Relaxed structures from a DFT study of these cases:
- an O vacancy with added H near the interface of amorphous La2O3 on amorphous SiO2
- an O vacancy near the interface of amorphous La2O3 on amorphous SiO2

They can include metastable forms and reference structures, such as a clean host or a free molecule. Learned potentials proposed many of the starting structures, and made any amorphous part.

A periodic cell (HLa36O123Si35, charge +3), relaxed in HSE06:
195
Lattice="11 0 0 0 11 0 0 0 26.0342" pbc="T T T"
Si 1.202 3.868 0.038
La 4.864 10.318 0.145
O 5.588 7.988 0.204
O 0.88 8.174 0.258
La 1.256 0.806 0.435
O 7.334 10.65 0.708
La 8.694 2.922 0.838
O 10.987 3.099 0.777
O 9.902 0.293 0.867
O 2.548 3.399 0.874
La 10.168 6.526 0.891
O 2.942 10.367 1.079
La 2.646 6.978 1.369
O 5.526 3.291 1.901
O 8.693 4.929 2.21
O 5.294 10.515 2.527
O 0.706 6.132 2.567
La 7.204 8.988 2.617
O 9.49 8.361 2.656
O 1.158 0.819 2.853
O 8.413 1.955 2.879
La 6.42 5.302 2.937
O 4.094 5.869 2.922
La 9.993 0.03 3.287
La 2.922 3.865 3.291
O 2.512 8.224 3.379
La 3.013 10.501 3.424
La 6.173 1.535 3.518
La 9.718 3.957 4.148
O 6.396 7.451 4.13
La 0.211 7.591 4.222
O 3.684 2.011 4.32
O 7.919 10.204 4.498
O 6.883 3.958 4.636
O 1.083 3.723 4.714
O 10.142 1.744 4.986
La 4 7.296 4.976
O 0.457 9.962 4.99
La 1.339 1.579 5.479
O 3.71 5.002 5.577
O 10.012 5.763 5.593
O 3.38 10.039 5.843
O 6.183 1.339 5.851
La 7.494 8.424 6.139
O 1.796 7.377 6.176
La 5.362 3.545 6.325
La 8.425 1.009 6.362
La 1.57 5.069 6.704
O 5.384 8.048 6.959
La 1.479 9.525 6.963
O 1.573 2.689 7.492
La 5.024 10.565 7.505
O 8.717 3.026 7.637
O 7.476 10.274 7.623
O 10.536 0.356 7.794
La 8.942 5.572 7.762
O 8.969 7.881 7.867
O 6.394 4.97 8.041
O 5.172 2.063 8.38
O 0.042 5.016 8.532
O 2.815 10.856 8.544
O 3.013 5.33 8.736
La 4.907 6.665 8.925
La 10.605 2.575 8.957
La 9.41 9.849 9.084
La 3.07 2.189 9.189
La 7.076 3.056 9.345
O 4.966 9.163 9.726
O 8.677 4.707 10.091
O 8.854 1.438 10.17
La 1.383 5.686 10.312
O 0.362 8.935 10.387
O 1.406 3.36 10.635
La 2.698 9.729 10.605
O 3.142 7.255 10.968
O 6.134 6.532 11.135
O 2.952 1.022 11.217
O 8.633 9.782 11.345
La 6.464 8.881 11.392
O 6.794 2.953 11.755
O 4.347 4.038 11.915
La 8.245 5.356 12.067
La 8.357 1.039 12.242
O 6.045 0.061 12.41
La 10.427 8.76 12.487
La 2.402 2.656 12.554
O 10.643 6.245 12.568
La 4.226 6.369 12.649
Si 5.585 3.382 12.683
O 1.705 9.687 12.903
O 1.998 5.196 13.002
O 8.169 7.639 13.249
O 8.97 3.333 13.299
O 0.217 2.069 13.388
O 4.945 2.188 13.591
O 5.626 8.127 13.585
Si 5.263 0.576 13.698
O 6.186 4.571 13.694
Si 0.652 5.711 13.717
O 9.967 10.78 13.816
O 3.812 10.949 14.023
Si 2.386 10.204 14.242
Si 10.202 3.14 14.259
Si 7.015 7.829 14.361
Si 10.933 0.831 14.499
O 0.004 4.49 14.614
O 0.947 6.972 14.766
O 6.343 0.464 14.92
O 1.376 0.283 14.989
O 2.671 8.954 15.219
Si 6.543 4.905 15.274
O 3.434 6.415 15.333
O 6.868 6.474 15.278
O 10.135 1.957 15.447
O 7.372 9.037 15.403
Si 2.208 7.489 15.647
O 7.787 4.024 15.751
Si 6.831 10.403 16.025
O 5.192 4.564 16.094
Si 3.916 5.417 16.549
H 7.914 3.664 16.637
O 8.084 0.078 16.846
O 2.648 4.463 16.878
O 5.565 10.196 16.995
O 2.065 7.544 17.257
O 4.303 6.343 17.811
Si 8.832 0.981 17.893
O 1.007 2.586 17.886
O 8.431 2.57 18.016
O 10.353 0.652 18.181
Si 2.255 3.572 18.168
O 3.529 2.621 18.42
Si 3.255 7.46 18.379
Si 5.169 9.95 18.532
O 4.029 8.84 18.635
Si 0.473 1.543 18.984
O 5.99 2.547 19.058
O 4.654 0.313 19.224
O 6.577 9.504 19.245
O 7.957 0.79 19.444
Si 4.534 1.899 19.42
Si 7.53 2.495 19.384
O 1.812 4.463 19.433
O 2.633 6.923 19.733
O 1.604 0.672 19.804
Si 7.613 10.266 20.195
O 9.066 9.614 20.27
O 10.886 2.144 20.406
Si 2.321 5.552 20.517
O 7.974 3.447 20.559
O 4.2 2.298 20.939
O 3.674 4.93 21.137
O 0.235 8.308 21.154
Si 0.862 1.082 21.258
Si 10.191 9.484 21.471
O 6.88 10.588 21.569
O 1.26 5.958 21.669
O 10.949 10.866 21.726
Si 4.32 3.646 21.842
Si 7.441 3.636 22.104
O 5.868 3.958 22.093
O 2.744 8.036 22.146
Si 1.202 7.507 22.194
O 1.786 1.619 22.44
O 7.726 2.188 22.744
O 9.336 9.203 22.772
O 4.651 9.636 22.81
O 8.151 4.827 22.879
Si 6.164 10.13 22.943
O 3.598 3.351 23.252
Si 3.769 8.362 23.332
O 4.794 7.194 23.736
O 0.707 7.796 23.695
O 6.997 8.996 23.716
Si 2.484 2.242 23.783
O 6.116 0.442 23.896
Si 8.546 8.595 23.997
O 8.734 7.024 24.098
Si 7.326 1.52 24.159
Si 8.117 5.549 24.34
O 1.341 3.047 24.609
O 8.628 0.731 24.7
O 2.955 8.736 24.693
O 0.839 10.343 24.717
O 3.305 1.37 24.849
O 6.597 5.745 24.921
Si 1.255 8.835 24.883
O 6.817 2.582 25.221
Si 5.325 6.749 25.229
O 9.006 4.848 25.433
O 9.042 9.181 25.414
La 4.682 3.49 25.853
O 4.251 5.758 25.899
O 1.099 5.44 25.959
Si 8.745 10.692 25.981

A periodic cell (HLa36O123Si35, charge +1), relaxed in HSE06:
195
Lattice="11 0 0 0 11 0 0 0 26.0342" pbc="T T T"
Si 1.307 3.904 0.054
La 4.872 10.409 0.14
O 5.628 8.09 0.186
O 0.955 8.194 0.299
La 1.289 0.874 0.454
O 7.364 10.793 0.661
La 8.665 3.022 0.801
O 0.05 3.211 0.795
O 9.949 0.332 0.854
O 2.657 3.371 0.855
La 10.271 6.495 0.923
O 2.968 10.479 1.107
La 2.761 6.986 1.386
O 6.082 3.3 1.582
O 8.779 4.954 2.225
O 5.332 10.546 2.493
O 0.869 6.128 2.593
O 9.48 8.224 2.557
La 7.243 8.988 2.551
O 1.276 0.963 2.923
O 8.582 2.045 2.864
La 6.48 5.315 2.869
O 4.104 5.701 2.909
La 10.065 0.07 3.309
La 6.327 1.519 3.441
La 2.731 3.818 3.353
O 2.732 8.262 3.379
La 3.044 10.569 3.485
O 4.106 2.261 4.136
O 6.369 7.48 4.071
La 9.607 3.886 4.248
La 0.176 7.561 4.218
O 7.937 10.221 4.393
O 6.996 4.097 4.627
O 0.435 9.838 4.813
O 0.995 3.651 4.889
La 3.992 7.113 4.954
O 10.111 1.639 5.073
O 3.568 4.908 5.61
O 6.366 1.439 5.749
O 10.011 5.771 5.657
La 1.237 1.529 5.799
O 3.014 10.742 6.002
O 1.785 7.328 6.072
La 7.336 8.523 6.133
La 5.328 3.457 6.19
La 8.469 0.957 6.512
La 1.421 5.118 6.772
O 5.191 8.162 6.889
La 1.348 9.429 7.02
O 8.725 3.055 7.612
O 7.321 10.286 7.666
La 4.827 10.557 7.715
O 10.538 10.923 7.672
O 1.447 2.756 7.763
La 8.786 5.559 7.759
O 8.709 7.843 7.86
O 6.264 4.92 8.103
O 4.986 2.016 8.291
O 10.905 5.238 8.621
O 2.793 9.904 8.685
O 2.91 5.415 8.854
La 4.845 6.782 9.054
La 9.273 9.713 9.177
La 7.001 2.93 9.261
La 10.539 2.873 9.258
La 3.151 2.963 9.38
O 5.172 9.123 9.86
O 8.898 1.319 10.042
O 8.591 4.467 10.151
La 1.174 6.107 10.438
O 0.043 8.454 10.534
O 1.171 3.694 10.757
O 2.67 1.23 10.919
La 2.927 9.829 10.892
O 6.153 6.559 11.149
O 3.208 7.258 11.165
O 8.494 9.777 11.465
O 6.537 2.393 11.576
O 4.184 3.799 11.554
La 6.385 8.818 11.724
La 8.052 5.323 12.116
La 8.534 1.112 12.204
Si 5.41 3.166 12.426
O 4.886 10.533 12.444
La 2.024 2.587 12.569
O 10.692 6.223 12.647
La 10.297 8.713 12.668
La 4.272 6.08 12.784
O 0.02 1.49 13.016
O 1.575 9.73 13.057
O 8.861 3.332 13.234
O 6.036 4.433 13.201
O 1.962 5.014 13.283
O 4.652 2.077 13.42
O 8.239 7.529 13.48
Si 4.787 0.472 13.719
Si 0.576 5.603 13.854
O 5.724 7.68 13.956
O 9.542 10.689 14.034
Si 10.634 0.791 14.428
O 3.4 0.179 14.509
Si 2.085 10.213 14.492
O 6.177 0.311 14.601
Si 9.46 3.465 14.706
O 10.713 4.511 14.72
Si 7.162 7.695 14.68
O 0.933 6.835 14.922
O 0.929 0.14 15.199
O 9.98 2.037 15.327
O 3.508 6.353 15.408
O 2.51 8.897 15.355
O 7.406 9.11 15.496
O 8.236 4.013 15.659
Si 2.218 7.37 15.731
O 7.38 6.522 15.821
Si 6.777 10.529 15.887
O 5.572 4.68 16.155
Si 7.173 5.015 16.338
O 7.883 0.514 16.647
Si 4.184 5.39 16.572
O 3.023 4.31 16.938
O 5.545 10.322 16.908
O 2.102 7.345 17.349
O 0.855 2.894 17.671
O 4.472 6.358 17.835
Si 8.688 0.955 17.942
O 7.482 4.787 17.945
O 10.289 0.64 17.995
Si 2.272 3.571 18.157
O 9.158 2.648 18.348
Si 3.36 7.418 18.381
Si 5.202 9.932 18.424
O 3.999 8.879 18.479
Si 10.827 2.069 18.568
O 3.256 2.389 18.625
Si 8.538 4.168 18.976
H 9.776 4.942 19.076
O 6.553 9.323 19.111
O 4.759 0.277 19.198
O 7.914 0.543 19.273
O 1.828 4.577 19.346
Si 3.694 1.327 19.761
O 2.865 6.936 19.811
Si 7.604 10.132 20.039
O 0.274 2.083 20.108
O 9.027 9.397 20.246
O 2.374 0.538 20.259
O 7.914 3.83 20.402
Si 2.434 5.549 20.502
O 4.364 2.17 20.957
O 3.737 4.781 21.041
Si 1.086 1.027 21.112
O 0.242 8.234 21.188
O 0.045 10.839 21.29
Si 10.22 9.465 21.368
O 6.854 10.459 21.412
O 1.411 5.971 21.688
Si 4.402 3.542 21.808
Si 7.514 3.735 21.979
O 5.921 3.916 22.117
Si 1.273 7.518 22.226
O 2.78 8.142 22.17
O 1.64 1.692 22.463
O 7.949 2.276 22.534
O 8.192 4.92 22.811
O 9.494 9.44 22.785
O 4.701 9.721 22.89
Si 6.244 10.167 22.86
O 3.618 3.32 23.203
Si 3.811 8.44 23.362
O 7.092 9.032 23.622
O 6.288 0.539 23.715
O 4.817 7.246 23.736
O 0.788 7.796 23.732
Si 2.479 2.252 23.762
O 8.894 7.129 23.927
Si 8.655 8.703 23.923
Si 7.483 1.637 23.963
Si 8.237 5.676 24.252
O 1.391 3.088 24.624
O 8.725 0.856 24.659
O 3.008 8.787 24.735
O 0.876 10.36 24.739
O 3.309 1.341 24.79
O 6.924 2.752 24.941
O 6.749 5.947 24.864
Si 1.308 8.859 24.923
Si 5.426 6.838 25.212
O 9.105 4.97 25.364
O 9.048 9.275 25.375
La 4.814 3.516 25.796
O 4.434 5.785 25.919
Si 8.782 10.797 25.938
O 1.279 5.48 25.967

A periodic cell (HLa36O123Si35, net moment 1 μB), relaxed in HSE06:
195
Lattice="11 0 0 0 11 0 0 0 26.0342" pbc="T T T"
Si 1.359 3.855 0.067
La 4.889 10.409 0.107
O 0.97 8.145 0.318
O 5.682 8.08 0.254
La 1.325 0.841 0.473
O 7.406 10.773 0.61
La 8.704 2.985 0.786
O 9.972 0.366 0.853
O 0.1 3.217 0.853
O 2.713 3.324 0.862
La 10.322 6.433 0.909
O 3 10.44 1.112
La 2.806 6.98 1.389
O 6.116 3.273 1.564
O 8.799 4.934 2.208
O 9.489 8.195 2.544
La 7.256 8.972 2.503
O 5.369 10.559 2.463
O 0.913 6.101 2.587
La 6.485 5.309 2.818
O 1.298 0.922 2.94
O 8.6 2.03 2.859
O 4.114 5.685 2.928
La 10.067 0.052 3.31
La 2.726 3.808 3.347
La 6.346 1.521 3.425
O 2.767 8.262 3.376
La 3.099 10.571 3.483
O 6.378 7.478 4.042
O 4.11 2.248 4.119
La 9.603 3.876 4.237
La 0.172 7.54 4.204
O 7.935 10.225 4.363
O 6.99 4.09 4.585
O 0.384 9.798 4.834
O 0.988 3.638 4.882
La 4.001 7.101 4.951
O 10.108 1.628 5.062
O 3.557 4.894 5.61
O 10.013 5.771 5.634
O 6.365 1.44 5.738
La 1.227 1.518 5.805
O 2.993 10.734 5.983
O 1.789 7.324 6.063
La 7.336 8.549 6.095
La 5.329 3.461 6.167
La 8.465 0.979 6.51
La 1.414 5.116 6.762
O 5.187 8.185 6.863
La 1.331 9.418 7.014
O 8.713 3.087 7.577
O 7.317 10.299 7.648
La 8.778 5.587 7.74
La 4.817 10.564 7.707
O 10.545 10.966 7.657
O 1.43 2.769 7.754
O 8.733 7.874 7.805
O 6.256 4.946 8.065
O 4.972 2.037 8.271
O 10.892 5.262 8.606
O 2.763 9.952 8.674
O 2.893 5.424 8.84
La 4.821 6.801 9.037
La 10.522 2.9 9.246
La 6.987 2.963 9.241
La 9.272 9.739 9.15
La 3.132 2.97 9.374
O 5.141 9.168 9.812
O 8.869 1.372 10.015
O 8.569 4.503 10.125
La 1.161 6.126 10.433
O 0.023 8.489 10.489
O 1.143 3.717 10.742
O 2.64 1.257 10.919
La 2.899 9.865 10.882
O 6.127 6.6 11.088
O 3.188 7.293 11.118
O 8.47 9.835 11.407
O 6.497 2.415 11.544
O 4.147 3.828 11.514
La 6.365 8.867 11.676
La 8.021 5.367 12.097
La 8.51 1.166 12.192
Si 5.37 3.195 12.39
O 4.874 10.571 12.438
La 1.991 2.626 12.572
O 10.665 6.276 12.638
La 10.262 8.76 12.63
La 4.244 6.118 12.762
O 0.001 1.51 12.98
O 1.544 9.722 13.037
O 6 4.471 13.143
O 8.807 3.397 13.232
O 1.947 5.084 13.218
O 8.179 7.608 13.347
O 4.606 2.116 13.387
Si 4.742 0.512 13.715
Si 0.564 5.645 13.832
O 5.68 7.717 13.868
O 9.504 10.723 13.964
Si 10.588 0.823 14.4
O 3.326 0.223 14.456
Si 2.034 10.226 14.474
O 6.084 0.379 14.649
Si 7.127 7.768 14.578
Si 9.435 3.518 14.703
O 10.738 4.508 14.66
O 0.919 6.853 14.922
O 0.863 0.137 15.169
O 9.924 2.065 15.262
O 2.476 8.924 15.35
O 3.49 6.381 15.392
O 7.353 9.179 15.362
O 8.28 4.139 15.684
O 7.414 6.62 15.697
Si 2.203 7.392 15.737
Si 6.711 10.546 15.902
O 5.616 4.786 16.072
Si 7.209 5.161 16.327
Si 4.216 5.426 16.543
O 7.811 0.417 16.714
O 3.124 4.293 16.922
O 5.473 10.227 16.894
O 2.096 7.359 17.355
O 1.044 2.808 17.739
O 4.482 6.403 17.804
O 7.434 5.159 17.947
Si 8.23 1.235 18.046
O 9.811 1.533 18.125
O 7.369 2.594 18.138
Si 2.431 3.508 18.157
Si 3.355 7.421 18.391
Si 5.223 9.872 18.44
O 3.963 8.887 18.54
O 3.487 2.381 18.616
Si 10.808 2.619 18.794
Si 7.013 3.946 18.961
H 10.112 3.892 18.988
O 6.577 9.189 19.05
O 4.866 0.22 19.258
O 7.88 0.407 19.378
O 2.001 4.515 19.365
Si 3.803 1.304 19.775
O 2.9 6.908 19.825
Si 7.637 9.962 20.011
O 2.461 0.543 20.247
O 0.393 2.15 20.245
O 9.081 9.257 20.232
O 7.788 3.977 20.405
Si 2.524 5.511 20.526
O 4.434 2.149 21.006
Si 1.15 0.997 21.096
O 3.837 4.795 21.119
O 0.333 8.193 21.199
O 0.109 10.783 21.206
Si 10.283 9.413 21.328
O 6.856 10.155 21.402
O 1.491 5.925 21.711
Si 4.436 3.512 21.869
Si 7.514 3.786 21.993
Si 1.348 7.473 22.239
O 2.869 8.084 22.225
O 5.929 3.867 22.309
O 1.71 1.52 22.525
O 8.039 2.338 22.523
O 8.196 4.978 22.819
O 9.561 9.402 22.761
Si 6.32 10.076 22.889
O 4.767 9.674 23.059
O 3.589 3.28 23.23
Si 3.876 8.367 23.437
O 6.4 0.52 23.608
O 0.847 7.758 23.744
O 7.18 8.996 23.721
Si 2.513 2.155 23.787
O 4.894 7.181 23.808
Si 7.561 1.633 23.913
Si 8.761 8.689 23.94
O 9.011 7.116 24.01
Si 8.318 5.668 24.277
O 8.799 0.856 24.628
O 1.41 2.963 24.675
O 3.394 1.293 24.827
O 3.053 8.686 24.808
O 0.957 10.317 24.769
O 6.968 2.692 24.941
Si 1.35 8.806 24.945
O 6.867 5.962 24.969
O 9.196 4.896 25.339
Si 5.516 6.815 25.288
O 9.175 9.293 25.374
La 4.861 3.474 25.764
O 1.358 5.429 25.946
Si 8.835 10.802 25.911
O 4.545 5.75 26.006

A periodic cell (HLa36O123Si35, charge -1), relaxed in HSE06:
195
Lattice="11 0 0 0 11 0 0 0 26.0342" pbc="T T T"
Si 1.372 3.861 0.06
La 4.898 10.424 0.085
O 5.693 8.088 0.257
O 0.964 8.15 0.309
La 1.336 0.848 0.458
O 7.42 10.763 0.623
La 8.72 2.984 0.775
O 9.987 0.35 0.86
O 0.116 3.216 0.851
O 2.731 3.343 0.854
La 10.315 6.439 0.886
O 3.014 10.449 1.106
La 2.801 6.995 1.382
O 6.094 3.291 1.559
O 8.807 4.935 2.205
O 9.48 8.192 2.537
La 7.252 8.988 2.505
O 5.376 10.58 2.461
O 0.911 6.119 2.575
La 6.476 5.327 2.778
O 1.303 0.923 2.947
O 8.598 2.035 2.859
O 4.109 5.699 2.933
La 10.071 0.055 3.306
La 2.731 3.82 3.33
La 6.336 1.558 3.403
O 2.778 8.275 3.372
La 3.117 10.58 3.473
O 6.367 7.489 4.039
O 4.08 2.236 4.127
La 9.587 3.883 4.236
La 0.155 7.535 4.198
O 7.95 10.213 4.382
O 6.966 4.116 4.554
O 0.368 9.789 4.832
O 0.986 3.662 4.863
La 3.998 7.106 4.949
O 10.122 1.633 5.058
O 3.557 4.898 5.614
O 9.992 5.777 5.637
O 6.398 1.482 5.709
La 1.253 1.534 5.767
O 2.99 10.73 5.989
O 1.778 7.323 6.056
La 7.338 8.535 6.095
La 5.338 3.477 6.168
La 8.472 0.964 6.496
La 1.415 5.119 6.763
O 5.189 8.182 6.867
La 1.322 9.421 7.01
O 8.719 3.078 7.573
O 7.309 10.295 7.636
O 1.437 2.763 7.734
La 4.814 10.535 7.726
O 10.541 10.955 7.67
La 8.777 5.58 7.761
O 8.725 7.866 7.819
O 6.262 4.935 8.063
O 4.98 2.025 8.262
O 10.896 5.25 8.61
O 2.766 9.903 8.678
O 2.895 5.416 8.841
La 4.824 6.798 9.067
La 6.995 2.945 9.242
La 10.528 2.879 9.232
La 9.268 9.729 9.161
La 3.137 2.955 9.364
O 5.149 9.159 9.825
O 8.875 1.363 10.014
O 8.561 4.493 10.13
La 1.174 6.106 10.449
O 0.02 8.475 10.492
O 1.146 3.694 10.729
O 2.64 1.239 10.901
La 2.902 9.847 10.894
O 6.139 6.598 11.096
O 3.204 7.271 11.13
O 8.47 9.826 11.409
O 6.484 2.364 11.53
O 4.146 3.805 11.494
La 6.372 8.855 11.713
La 8.032 5.363 12.12
La 8.516 1.159 12.202
Si 5.367 3.165 12.369
O 4.861 10.551 12.451
La 1.993 2.61 12.567
O 10.656 6.261 12.632
La 10.26 8.747 12.64
La 4.258 6.097 12.799
O 0.019 1.481 12.975
O 1.547 9.712 13.031
O 6.009 4.443 13.105
O 8.825 3.38 13.213
O 1.944 5.081 13.181
O 4.594 2.101 13.374
O 8.18 7.619 13.357
Si 4.741 0.5 13.728
Si 0.565 5.63 13.822
O 5.692 7.696 13.879
O 9.508 10.709 13.952
Si 10.591 0.806 14.399
O 3.318 0.217 14.459
Si 2.036 10.208 14.475
O 10.758 4.476 14.635
Si 7.136 7.76 14.612
O 6.084 0.378 14.651
Si 9.433 3.509 14.701
O 0.918 6.839 14.906
O 0.858 0.107 15.171
O 9.924 2.05 15.242
O 2.483 8.899 15.33
O 3.478 6.353 15.382
O 7.337 9.189 15.371
O 8.284 4.151 15.646
O 7.445 6.614 15.707
Si 2.205 7.368 15.734
Si 6.718 10.566 15.928
O 5.626 4.815 16.02
Si 7.226 5.152 16.381
Si 4.244 5.423 16.555
O 7.817 0.433 16.728
O 3.135 4.309 16.947
O 5.463 10.256 16.904
O 2.086 7.36 17.349
O 0.977 2.933 17.74
O 4.498 6.468 17.759
O 7.422 5.127 17.963
Si 8.154 1.338 18.058
O 9.742 1.66 18.14
O 7.225 2.615 18.113
Si 2.419 3.514 18.164
Si 3.358 7.439 18.376
Si 5.206 9.896 18.45
O 3.376 2.282 18.549
O 3.937 8.918 18.53
Si 10.755 2.721 18.818
Si 6.672 3.967 19.018
H 10.104 3.999 19.085
O 6.559 9.214 19.059
O 4.843 0.222 19.293
O 7.874 0.439 19.378
O 2.079 4.491 19.422
Si 3.749 1.298 19.763
O 2.916 6.919 19.812
Si 7.626 10.001 20.001
O 0.395 2.182 20.232
O 9.066 9.282 20.232
O 2.425 0.509 20.263
O 7.789 3.907 20.373
Si 2.558 5.535 20.55
O 4.312 2.181 20.994
Si 1.125 1.023 21.089
O 0.342 8.252 21.187
O 0.054 10.837 21.234
O 3.842 4.889 21.254
Si 10.264 9.447 21.325
O 6.856 10.173 21.41
O 1.472 5.968 21.689
Si 4.454 3.535 21.851
Si 7.53 3.758 21.933
Si 1.343 7.508 22.219
O 2.87 8.109 22.224
O 5.948 3.789 22.346
O 1.695 1.538 22.525
O 8.076 2.333 22.55
O 8.178 4.959 22.812
O 9.552 9.389 22.764
Si 6.326 10.084 22.892
O 4.771 9.687 23.084
O 3.615 3.274 23.24
Si 3.876 8.378 23.438
O 6.413 0.517 23.636
O 0.841 7.777 23.731
O 7.174 8.992 23.727
Si 2.524 2.163 23.77
O 4.889 7.19 23.817
Si 7.579 1.637 23.92
Si 8.754 8.676 23.94
O 8.998 7.102 24.025
Si 8.303 5.645 24.258
O 8.814 0.853 24.646
O 1.424 2.969 24.675
O 3.387 1.288 24.826
O 3.048 8.691 24.81
O 0.954 10.326 24.773
Si 1.345 8.813 24.936
O 6.985 2.67 24.978
O 6.855 5.946 24.971
O 9.183 4.888 25.337
Si 5.519 6.822 25.29
O 9.177 9.281 25.375
La 4.874 3.492 25.705
O 1.354 5.436 25.942
Si 8.847 10.792 25.916
O 4.545 5.765 26.021

A periodic cell (HLa36O123Si35, charge -1), relaxed in HSE06:
195
Lattice="11 0 0 0 11 0 0 0 26.0342" pbc="T T T"
Si 1.346 3.873 0.068
La 4.889 10.419 0.092
O 5.674 8.087 0.241
O 0.956 8.16 0.321
La 1.319 0.86 0.467
O 7.411 10.751 0.651
La 8.698 2.992 0.78
O 0.091 3.215 0.847
O 9.987 0.311 0.88
O 2.701 3.355 0.868
La 10.292 6.456 0.896
O 3.006 10.479 1.111
La 2.782 6.974 1.386
O 6.076 3.277 1.573
O 8.785 4.937 2.212
O 9.471 8.191 2.548
La 7.234 8.968 2.507
O 5.364 10.554 2.471
O 0.886 6.111 2.585
La 6.465 5.303 2.805
O 8.592 2.03 2.854
O 4.094 5.683 2.932
O 1.289 0.927 2.961
La 10.056 0.04 3.315
La 2.724 3.794 3.349
La 6.337 1.526 3.415
O 2.765 8.264 3.372
La 3.099 10.574 3.479
O 6.357 7.466 4.046
O 4.091 2.222 4.122
La 9.587 3.871 4.235
La 0.147 7.525 4.21
O 7.929 10.206 4.376
O 6.971 4.086 4.575
O 0.365 9.783 4.841
O 0.977 3.635 4.879
La 3.987 7.093 4.947
O 10.092 1.623 5.067
O 3.552 4.879 5.612
O 9.991 5.761 5.639
O 6.373 1.446 5.726
La 1.217 1.506 5.793
O 2.984 10.718 5.987
O 1.775 7.306 6.061
La 7.331 8.525 6.094
La 5.33 3.456 6.177
La 8.456 0.963 6.517
La 1.41 5.098 6.768
O 5.179 8.171 6.858
La 1.327 9.404 7.016
O 8.704 3.071 7.588
O 7.309 10.276 7.643
O 1.422 2.748 7.749
La 4.814 10.53 7.716
O 10.548 10.952 7.659
La 8.772 5.568 7.761
O 8.73 7.856 7.807
O 6.255 4.927 8.06
O 4.98 2.015 8.272
O 10.891 5.236 8.614
O 2.762 9.926 8.676
O 2.891 5.393 8.835
La 4.819 6.775 9.055
La 9.279 9.712 9.15
La 6.985 2.946 9.261
La 10.518 2.876 9.252
La 3.128 2.933 9.372
O 5.143 9.134 9.804
O 8.863 1.347 10.011
O 8.554 4.497 10.131
La 1.177 6.093 10.446
O 0.032 8.453 10.475
O 1.146 3.679 10.739
O 2.643 1.224 10.914
La 2.906 9.831 10.889
O 6.133 6.566 11.091
O 3.205 7.256 11.107
O 8.482 9.798 11.391
O 4.163 3.789 11.493
O 6.502 2.365 11.555
La 6.377 8.834 11.68
La 8.027 5.332 12.134
La 8.516 1.118 12.198
Si 5.37 3.151 12.387
O 4.875 10.544 12.412
La 1.995 2.591 12.576
O 10.686 6.249 12.648
La 10.267 8.718 12.628
La 4.265 6.091 12.781
O 0.048 1.412 12.962
O 1.563 9.647 13.03
O 8.909 3.336 13.132
O 6 4.425 13.144
O 1.983 5.067 13.167
O 8.175 7.594 13.334
O 4.592 2.077 13.377
Si 4.75 0.47 13.704
Si 0.605 5.603 13.82
O 5.682 7.72 13.838
O 9.517 10.662 13.948
O 3.333 0.169 14.438
Si 10.611 0.752 14.389
Si 2.055 10.154 14.469
O 6.099 0.338 14.615
Si 9.476 3.466 14.636
O 10.812 4.418 14.604
Si 7.122 7.743 14.581
O 0.976 6.779 14.927
O 0.874 0.053 15.163
O 9.938 2.011 15.213
O 2.52 8.854 15.33
O 3.561 6.33 15.417
O 7.348 9.154 15.366
O 8.282 4.133 15.496
O 7.379 6.565 15.648
Si 2.258 7.324 15.746
Si 6.738 10.545 15.902
O 5.678 4.729 16.198
Si 7.298 5.105 16.359
Si 4.272 5.384 16.612
O 7.836 0.441 16.663
O 5.497 10.253 16.897
O 3.112 4.309 16.967
O 2.119 7.315 17.357
O 0.871 3.01 17.744
O 4.509 6.399 17.849
O 7.795 5.157 17.867
Si 8.35 1.249 17.995
O 9.973 1.23 18.137
O 7.837 2.753 18.075
Si 2.314 3.556 18.172
Si 3.373 7.423 18.399
Si 5.194 9.908 18.437
O 3.94 8.909 18.482
O 3.306 2.35 18.583
Si 10.608 2.627 18.775
Si 8.629 4.103 18.939
O 6.51 9.219 19.113
O 4.779 0.249 19.232
O 7.78 0.456 19.295
O 2.013 4.571 19.407
H 9.405 5.285 19.473
Si 3.706 1.321 19.751
O 2.921 6.962 19.852
Si 7.59 10.049 20.004
O 0.382 2.242 20.218
O 9.034 9.344 20.244
O 2.4 0.536 20.283
O 7.812 3.795 20.394
Si 2.537 5.564 20.553
O 4.347 2.204 20.95
Si 1.087 1.076 21.08
O 3.848 4.863 21.172
O 0.315 8.281 21.196
O 0.027 10.879 21.243
Si 10.243 9.487 21.327
O 6.843 10.28 21.421
O 1.486 5.994 21.721
Si 4.441 3.534 21.848
Si 7.542 3.721 21.942
Si 1.321 7.541 22.226
O 2.838 8.162 22.228
O 5.948 3.808 22.284
O 1.669 1.582 22.52
O 8.047 2.295 22.579
O 8.183 4.924 22.82
O 9.543 9.418 22.774
Si 6.31 10.102 22.895
O 4.756 9.703 23.075
O 3.605 3.292 23.228
Si 3.852 8.404 23.437
O 6.391 0.501 23.707
O 0.824 7.796 23.743
O 7.157 8.979 23.687
Si 2.499 2.19 23.768
O 4.851 7.2 23.805
Si 8.736 8.675 23.923
Si 7.557 1.627 23.96
O 8.983 7.101 23.987
Si 8.289 5.648 24.249
O 8.799 0.863 24.692
O 1.41 3.005 24.673
O 3.364 1.317 24.822
O 3.034 8.718 24.817
O 0.932 10.34 24.788
O 6.832 5.957 24.936
Si 1.331 8.828 24.949
O 6.96 2.684 24.991
Si 5.495 6.824 25.271
O 9.157 4.912 25.352
O 9.138 9.267 25.373
La 4.845 3.485 25.734
Si 8.836 10.775 25.939
O 1.326 5.449 25.955
O 4.527 5.763 26.005
